Calculated properties

## ClH$_3$Si [Cmc2$_1$]
DD-RSH-CAM results
computed electronic band gap: 9.36 eV

## S$_2$Se$_4$Ta$_2$W [P3m1]
HSEsol results
computed electronic band gap: 0.00 eV